DFT results

| Compound | Symmetry | System | Method | Remark | Result |
|---|---|---|---|---|---|
| Pb2Al | I4/mmm | - | DFT-PBEsol | - | density of states within about 0.2 eV of the Fermi energy 0.597 states/eV per atom |
| WMoN2 | Pmm2 | +1% uniaxial strain along [100] | DFT-PBEsol | doubtful: the average over energy may be far from the value at the Fermi level itself, and can even change the other way | density of states within about 0.2 eV of the Fermi energy 0.514 states/eV per atom |
| GeSi3C6 | Cm | -2% biaxial strain in the (001) plane | rSCAN | - | density of states within about 0.2 eV of the Fermi energy 0.160 states/eV per atom |
| Ga3Ni2 | P-3m1 | - | DFT (r2SCAN) | - | density of states within about 0.2 eV of the Fermi energy 0.266 states/eV per atom |
| TiNiSi2 | P4/mmm | +1% biaxial strain in the (001) plane | DFT-PBEsol | - | density of states within about 0.2 eV of the Fermi energy 0.465 states/eV per atom; average electron speed at the Fermi level 4.374 10⁵ m/s; strain energy 1.732 meV/atom; mean in-plane stress σ_∥ (positive = tensile) 2.779 GPa |
| Fe8CN | Fm-3m | - | DFT (r2SCAN) | - | density of states within about 0.2 eV of the Fermi energy 0.648 states/eV per atom; spin polarization P close to the Fermi level -53.14 %; highest spin magnetic moment among all atomic sites 3.141 Bohr magnetons |
| MnNbBr6 | P-31m | - | DFT (LDA) | doubtful | density of states within about 0.2 eV of the Fermi energy 0.355 states/eV per atom; spin polarization P close to the Fermi level -79.71 % |
| Fe2MnPd2Ni3 | Pmm2 | - | DFT-PBE | not the ground state | density of states within about 0.2 eV of the Fermi energy 0.933 states/eV per atom; spin polarization P close to the Fermi level -64.59 %; highest spin magnetic moment among all atomic sites 3.637 Bohr magnetons |
| WMoCuAl5 | P4/mmm | - | DFT-PBE | doubtful | density of states within about 0.2 eV of the Fermi energy 0.130 states/eV per atom |
| CdIn2GeO6 | P-6m2 | at 5 GPa | DFT (r2SCAN) | - | density of states within about 0.2 eV of the Fermi energy 0.073 states/eV per atom |
| ZrWTi2C4 | R-3m | +1.5% biaxial strain in the (0001) plane | revPBE | - | density of states within about 0.2 eV of the Fermi energy 0.295 states/eV per atom |
| TiOBr | - | sheet | DFT (LDA) | - | density of states within about 0.2 eV of the Fermi energy 0.511 states/eV per atom |